compound; case; theory; remark; result
clean Si₀.₅Ge₀.₅(100)-p(2×2) with buckled dimers; reaction Si2H6 → SiH3* + SiH3*, 1.22 nm² cell; optB88-vdW//r2SCAN+rVV10; "not checked against measurements; one random arrangement of the alloy"; reaction energy with the products still adsorbed, referenced to the separated reactants -1.94 eV
Si(100)-2×1:H, with a single H on every dimer atom; reaction Si-H* + RuCp2 → Si-Ru(C5H5)* + CpH (RuCp2 = bis(cyclopentadienyl)ruthenium), 1.18 nm² cell; HSE06-D3(BJ)//r2SCAN+rVV10 with a ωB97M-V cluster correction; not checked against measurements; "reaction energy with the products still adsorbed, referenced to the separated reactants 1.20 eV; ΔE_rxn (separated reactants → separated products) 1.97 eV; energy of desorption of the volatile product 0.77 eV"
dissociation of adsorbed Mo(NH₃)(PF₃)₂ into adsorbed Mo(NH₂)(PF₃)₂ and H on Mo/N-terminated β-Mo₂N(001); -; rev-vdW-DF2; this method puts whole depositions too far uphill; ΔE_rxn (species adsorbed separately) -0.66 eV
the reaction MoH2(EtCp)2* + H* → MoH(EtCp)2* + H2* on Mo(110); -; r2SCAN+rVV10//rev-vdW-DF2; this method puts whole depositions too far uphill; ΔE_rxn (species adsorbed separately) 0.85 eV
amorphous SiO₂ with 4.1 OH/nm²; "reaction [C5H13O2Si]* + Ru(PhEt)(Et-chd) → [C5H13O2Si]Ru(PhEt)* + Et-chd (Ru(PhEt)(Et-chd) = (1-ethyl-1,4-cyclohexadiene)(ethylbenzene)ruthenium) at a full inhibitor layer of trimethoxy(propyl)silane (bound by Si(nPr)(OMe)3 + H* → SiC5H13O2* + CH4O; 2.8 per nm²), 1.45 nm² cell"; rev-vdW-DF2//r2SCAN+rVV10; "not checked against measurements; one patch of a glass that a learned potential made; the slab has a lower form"; ΔE_rxn (separated reactants → separated products) 2.57 eV
cleavage of iodine from surface-bound SiFI, with SiF and I both staying adsorbed, on Mo₃Si(110) terminated by silicon; -; r2SCAN+rVV10//rev-vdW-DF2; not checked against measurements; ΔE_rxn (species adsorbed separately) -0.11 eV
amorphous Si₄₄N₆₂H₂₆ (a model of SiN:H at 20 at.% H concentration); reaction Si-N + H2S → Si-SH + H-N of one molecule with one Si-N bond, at one 1.79 Å bond picked for a low transition state, for a low product and as typical, with the attacked Si bonded to 1 H and 3 N, and the leaving N to 1 H and 2 Si at angles of 109° and 136° to the bond; r2SCAN+rVV10; "this method missed its lab check on reaction energies; the glass is a bond-switching model; includes a lasting rearrangement of the glass"; energy change on reaction, starting from the free gas and the gas-free glass (negative when favoured) -1.08 eV
surface reaction AlH(CH₃)Br* → AlH(CH₃)* + Br* on the Al-terminated γ-TiAl(110) surface; -; RPBE//rev-vdW-DF2; this method puts whole depositions too far uphill; ΔE_rxn (species adsorbed separately) 0.09 eV
bare (0001) face of cobalt; reaction MoOF4 → MoOF3* + F*, 0.84 nm² cell; optB88-vdW//r2SCAN+rVV10; not checked against measurements; reaction energy before product desorption, relative to the separated reactants, with the surface annealed -1.62 eV
dissociation of Al(CH₃CH(CH₂)CH₃)3Cl* into Al(CH₃CH(CH₂)CH₃)2Cl* and CH₃CH(CH₂)CH₃* on Al-terminated Al₃Ti(110); -; rev-vdW-DF2; this method puts whole depositions too far uphill; ΔE_rxn (species adsorbed separately) -0.37 eV
CH₃C(O)NCH + O → CH₃C(O)NC + OH reaction with all species adsorbed on Ru(101̄5); -; RPBE//rev-vdW-DF2; not checked against measurements; ΔE_rxn (species adsorbed separately) 0.03 eV
splitting of chemisorbed or physisorbed CH₂C(C)CH₂ into CH₂CC* + CH₂* on aluminum-terminated θ-CuAl₂(001); -; optB88-vdW//rev-vdW-DF2; "not checked against measurements; the surface itself rearranges"; ΔE_rxn (species adsorbed separately) 0.06 eV
a-Si₃N₄ slab terminated by NH₂ (4.3 nm⁻²) and NH (4.3 nm⁻²); "reaction [CH3O3S]* + MoO2Cl2 → Cl* + [CH3O3S]MoO2Cl at a full inhibitor layer of methanesulfonic acid (bound by MeSO3H + NH2* → CH3SO3* + NH3; 3.4 per nm²), 1.16 nm² cell"; r2SCAN+rVV10; "not checked against measurements; its edge-sharing tetrahedra may be unusually reactive; one patch of a glass that a learned potential made; the slab has a lower form"; "reaction energy with the products still adsorbed, referenced to the separated reactants -0.07 eV; ΔE_rxn (separated reactants → separated products) 0.81 eV"
CO₂_ads → CO_ads + O_ads on silicon-terminated tetragonal MoSi₂(112); -; optB88-vdW//rev-vdW-DF2; not checked against measurements; ΔE_rxn (species adsorbed separately) -0.16 eV
a-SiC:H (42 at.% H, Si₄₀C₄₄H₆₀); reaction Si-Si + H2 → Si-H + H-Si of one molecule with one Si-Si bond, at one 2.4 Å bond picked as typical, with the attacked Si bonded to 3 C and 1 Si, and the leaving Si to 1 H, 1 C and 2 Si at angles of 106°, 107° and 115° to the bond; r2SCAN+rVV10; "this method missed its lab check on reaction energies; the glass is a bond-switching model"; energy change on reaction, starting from the free gas and the gas-free glass (negative when favoured) 0.88 eV
CH₂CH_ad → CH₂C_ad + H_ad on PtSi (011) (Si-terminated, axes b < a < c); -; RPBE//rev-vdW-DF2; "not checked against measurements; the surface itself rearranges"; ΔE_rxn (species adsorbed separately) 0.75 eV